Simulation summary

crystal & space group & case & theory & remark & result \\
\hline
arsenopyrite-type RuSbTe & P2$_1$/c, #14 & - & PET-OMat-S+D3(BJ) (machine-learned potential) & - & formation energy -0.4 eV per atom \\
KPN2 & Fd-3m & - & GGA-PBEsol & without LO-TO splitting & highest zone-center phonon 1318 cm⁻¹ \\
InCu$_2$Rh & I-4m2, #119 & - & GGA-PBEsol & - & density of states within about 0.2 eV of the Fermi level 0.348 states/eV per atom; mean Fermi velocity 7.343 10⁵ m/s; shear modulus (Hill average) 48.09 GPa; Young's modulus (Hill average) 131.5 GPa; elastic constant C11 196.3 GPa; elastic constant C12 142.8 GPa \\
ordered In$_{0.2}$Ga$_{0.8}$N & R3m, #160 & - & GGA-PBEsol & - & electron effective mass 0.11 electron masses \\
HgPb3S3Se & R3m & - & GGA-PBEsol & - & lowest optical phonon at the zone centre (negative if imaginary) 39.49 cm⁻¹ \\
Ga$_3$PAs$_2$ & I-4m2, #119 & +2.4% biaxial strain in (001), no Poisson relaxation & r²SCAN & - & energy relative to the unstrained cell 12.84 meV/atom; mean in-plane stress, positive in tension 3.872 GPa \\
ZrSe$_2$ & R3m, #160 & - & DFT-LDA & - & volume 23 Å³ per atom \\
Ga$_5$Zr$_3$ & Pmmm, #47 & - & HSE12 & - & lowest optical phonon at the zone centre (negative if imaginary) 93.99 cm⁻¹ \\